{"formula": "SnGeBi4Se8", "case": "sheet", "xc": "PBEsol", "a [Å]": 4.081, "unit-cell parameter b [Å]": 7.062, "mean nearest-neighbor separation [Å]": 2.814, "distance between the outermost atomic planes [Å]": 10.59}
{"formula": "Mn2HfAsP", "sg": "P4/mmm", "xc": "r2SCAN", "a [Å]": 3.890, "c lattice constant [Å]": 9.097, "ρ [g/cm³]": 9.513, "mean nearest-neighbor separation [Å]": 2.363}
{"formula": "La8Sb3As2S3", "sg": "C2/m", "xc": "r2SCAN", "a [Å]": 15.25, "unit-cell parameter b [Å]": 8.832, "c lattice constant [Å]": 8.819, "ρ [g/cm³]": 5.881, "mean nearest-neighbor separation [Å]": 3.092, "β angle of the conventional unit cell [deg]": 125.0}
{"formula": "ordered Mg0.2Cd0.8S0.8Te0.2", "sg": "R3m", "case": "+2.4% uniaxial strain along [0001]", "xc": "HSE06", "a [Å]": 4.198, "c lattice constant [Å]": 52.98, "ρ [g/cm³]": 4.498, "mean nearest-neighbor separation [Å]": 2.564, "minimum first-shell distance around Cd [Å]": 2.550, "longest Cd–neighbour distance in the first coordination sphere [Å]": 2.856}
{"formula": "Se2I", "sg": "C2/m", "xc": "rev-vdW-DF2", "a [Å]": 13.96, "unit-cell parameter b [Å]": 3.821, "c lattice constant [Å]": 7.664, "ρ [g/cm³]": 5.088, "mean nearest-neighbor separation [Å]": 2.655, "β angle of the conventional unit cell [deg]": 114.5}
{"formula": "TiAl3-type Pd3Ta", "case": "+0.5% biaxial strain in the (110) plane", "xc": "r2SCAN", "a [Å]": 3.904, "c lattice constant [Å]": 8.055, "ρ [g/cm³]": 13.54, "mean nearest-neighbor separation [Å]": 2.748, "minimum first-shell distance around Pd [Å]": 2.748, "longest Pd–neighbour distance in the first coordination sphere [Å]": 2.804, "lab value": "unstrained Pd3Ta (D022, I4/mmm): a = 3.88, c = 7.978 Å"}
{"formula": "antiperovskite InTi3N", "xc": "r2SCAN", "a [Å]": 4.188, "ρ [g/cm³]": 6.159, "mean nearest-neighbor separation [Å]": 2.267, "lab value": "a = 4.19 Å (perovskite), density = 6.15 g/cm³ (cubic, X-ray density)"}
{"formula": "Mn2B", "sg": "Fddd", "case": "+3% biaxial strain in the (100) plane", "xc": "r2SCAN", "a [Å]": 4.029, "unit-cell parameter b [Å]": 7.290, "c lattice constant [Å]": 14.59, "ρ [g/cm³]": 7.483, "mean nearest-neighbor separation [Å]": 2.123, "minimum first-shell distance around B [Å]": 2.082, "lab value": "unstrained Mn2B (orthorhombic, FeCrB type, Fddd): density = 7.19 g/cm³ (single crystal, X-ray diffraction)"}